| compound | space group | theory | remark | enthalpy of mixing ΔH$_{mix}$ from the R$\bar{3}$m end members CsAcS$_{2}$ and CsAcSe$_{2}$ [meV/atom] |
|---|---|---|---|---|
| CsAcSeS | P2/m | HISS | doubtful: it includes the strain energy of another functional's geometry | 8.841 |